Calculated properties

La2MoN3 in Immm, #71 by DFT-r2SCAN → heat of formation -1.27 eV atom⁻¹